| crystal | space group | method | remark | result |
|---|---|---|---|---|
| Ba2Mg4P2SbAs | I4mm | LAK | - | hole eff. mass (directional harmonic avg.) 0.528 m_e |
| CdZn3SeTe2S | Pm, #6 | DFT-PBEsol | - | hole eff. mass (directional harmonic avg.) 0.176 m_e; arithmetic mean of the Voigt and Reuss shear moduli 22.81 GPa; isotropic Young's modulus in the Voigt–Reuss–Hill (VRH) scheme 60.12 GPa; highest Gamma-point phonon wavenumber of the calculated cell 273.8 1/cm; mixing enthalpy with respect to Amm2 CdZn3SeTe3 and Amm2 CdZn3SeS3 23.49 meV atom⁻¹; isotropic Poisson ratio (VRH) 0.318 |
| vacancy-ordered double perovskite cesium tellurium iodide | - | DFT-r2SCAN | doubtful | hole eff. mass (directional harmonic avg.) 0.895 m_e |
| Ge6SSeTe4 | P3m1, #156 | DFT (LDA) | - | hole eff. mass (directional harmonic avg.) 0.324 m_e |
| BeZnSi2SbP3 | P1, #1 | DFT-r2SCAN | - | hole eff. mass (directional harmonic avg.) 0.259 m_e; arithmetic mean of the Voigt and Reuss shear moduli 58.45 GPa; isotropic Young's modulus in the Voigt–Reuss–Hill (VRH) scheme 142.4 GPa; highest Gamma-point phonon wavenumber of the calculated cell 543.6 1/cm; mixing enthalpy with respect to I-4 BeZnSi2P4 and I-4 BeZnSi2Sb4 50.21 meV atom⁻¹; isotropic Poisson ratio (VRH) 0.218 |
| B7N4P3 | I-4m2, #119 | DFT (LDA) | - | hole eff. mass (directional harmonic avg.) 0.350 m_e |
| Bi4Sb2S3 | P-3m1, #164 | TM | - | hole eff. mass (directional harmonic avg.) 0.222 m_e |
| MgSbS2I | C2/m, #12 | AK13 | - | hole eff. mass (directional harmonic avg.) 0.992 m_e |
| InAl7N5P3 | Pm, #6 | HSEsol | - | hole eff. mass (directional harmonic avg.) 0.463 m_e |
| KIrS2 | P-3m1, #164 | LDA (VWN) | - | hole eff. mass (directional harmonic avg.) 0.915 m_e |
| SrCaBi4O8 | Cm | HSE06+D3(BJ) | doubtful | hole eff. mass (directional harmonic avg.) 1.372 m_e |
| Ag2ZnSiSeS3 | P1, #1 | DFT (LDA) | doubtful | hole eff. mass (directional harmonic avg.) 0.814 m_e |
| BeZnTe2 | Pmc2_1, #26 | MN12-L | - | hole eff. mass (directional harmonic avg.) 0.351 m_e |
| ZnHfO3 | R3c, #161 | DFT (LDA) | - | hole eff. mass (directional harmonic avg.) 2.628 m_e |
| HfZrPtS6 | P3m1, #156 | rVV10 | - | hole eff. mass (directional harmonic avg.) 0.857 m_e; arithmetic mean of the Voigt and Reuss shear moduli 27.89 GPa; isotropic Young's modulus in the Voigt–Reuss–Hill (VRH) scheme 68.96 GPa; elastic stiffness constant C11 148.7 GPa; elastic stiffness constant C12 34.48 GPa |
| BaCdOTe | P63mc | DFT-r2SCAN | doubtful: two programs disagree under PBEsol | hole eff. mass (directional harmonic avg.) 0.384 m_e |
| silver aluminum telluride (AgAlTe2) | P-4m2, #115 | DFT-PBEsol | - | hole eff. mass (directional harmonic avg.) 0.198 m_e; arithmetic mean of the Voigt and Reuss shear moduli 16.44 GPa; isotropic Young's modulus in the Voigt–Reuss–Hill (VRH) scheme 44.48 GPa; elastic stiffness constant C11 77.58 GPa; elastic stiffness constant C12 29.35 GPa |
| Al4PAsSb2 | P-4m2 | DFT-PBEsol | - | hole eff. mass (directional harmonic avg.) 0.214 m_e; arithmetic mean of the Voigt and Reuss shear moduli 34.56 GPa; isotropic Young's modulus in the Voigt–Reuss–Hill (VRH) scheme 87.97 GPa; elastic stiffness constant C11 118.2 GPa; elastic stiffness constant C12 27.45 GPa |
| CaH2CdO2Cl2 | P3m1 | DFT (LDA) | doubtful | hole eff. mass (directional harmonic avg.) 1.644 m_e |
| BaBiSe3 | C2/m | DFT-PBEsol | - | hole eff. mass (directional harmonic avg.) 0.303 m_e; arithmetic mean of the Voigt and Reuss shear moduli 12.57 GPa; isotropic Young's modulus in the Voigt–Reuss–Hill (VRH) scheme 32.96 GPa; isotropic Poisson ratio (VRH) 0.311; polycrystalline longitudinal sound velocity 2.796 km s⁻¹ |
| BaAs2P | C2/m | DFT-r2SCAN | - | hole eff. mass (directional harmonic avg.) 0.572 m_e; arithmetic mean of the Voigt and Reuss shear moduli 23.23 GPa; isotropic Young's modulus in the Voigt–Reuss–Hill (VRH) scheme 58.75 GPa; isotropic Poisson ratio (VRH) 0.265; polycrystalline longitudinal sound velocity 3.864 km s⁻¹ |
| Sr2Ca2MgCdAs2Sb2 | Cm, #8 | MS1 | - | hole eff. mass (directional harmonic avg.) 0.392 m_e; mixing enthalpy with respect to Cmc21 SrCaMgAsSb and Cmc21 SrCaCdAsSb 0.052 meV atom⁻¹ |
| GaAuO3 | Cmmm | DFT (LDA) | doubtful | hole eff. mass (directional harmonic avg.) 1.714 m_e |
| Ca2Zn2OSe2F2 | I4/mmm, #139 | DFT-r2SCAN | doubtful | hole eff. mass (directional harmonic avg.) 1.099 m_e |
| Ba3Sr2SnS6 | C2, #5 | DFT-PBEsol | doubtful | hole eff. mass (directional harmonic avg.) 1.324 m_e |
| MoSeTe | Pm, #6 | r2SCAN+D3(BJ) | - | hole eff. mass (directional harmonic avg.) 1.234 m_e |
| BaSeI | Immm, #71 | GLLB-SC | doubtful | hole eff. mass (directional harmonic avg.) 2.601 m_e |
| Y4Te3SeF4 | Cm, #8 | DFT-PBEsol | - | hole eff. mass (directional harmonic avg.) 0.293 m_e; arithmetic mean of the Voigt and Reuss shear moduli 24.07 GPa; isotropic Young's modulus in the Voigt–Reuss–Hill (VRH) scheme 64.08 GPa; highest Gamma-point phonon wavenumber of the calculated cell 418.6 1/cm; mixing enthalpy with respect to R-3m YSeF and R-3m YTeF 5.641 meV atom⁻¹; isotropic Poisson ratio (VRH) 0.331 |
| NaLi3Sr2Se4 | Cm, #8 | DFT-r2SCAN | - | hole eff. mass (directional harmonic avg.) 0.625 m_e; highest Gamma-point phonon wavenumber of the calculated cell 353.7 1/cm; mixing enthalpy with respect to P-3m1 Li2SrSe2 and P-3m1 Na2SrSe2 17.83 meV atom⁻¹ |
| magnesium hexafluorostannate (MgSnF6) | Fm-3m, #225 | DFT-r2SCAN | doubtful | hole eff. mass (directional harmonic avg.) 2.802 m_e |
| InAlB2N4 | Pm, #6 | MS-PBEl | - | hole eff. mass (directional harmonic avg.) 0.669 m_e |
| TlAlPAs | P-4m2, #115 | DFT (LDA) | doubtful: the gap is so narrow that the bands may be inverted | hole eff. mass (directional harmonic avg.) 0.055 m_e |